Computed values

Within r²SCAN+rVV10, aniline adsorbed on Si(111), with one F on each top Si atom (coverage 0.87 per nm², intact) (remark: the gap nearly closes, so it's sensitive to the cell and method; an idealized termination) is found to have a shortest nonbonded distance from adsorbate N to surface F of 2.83 Å.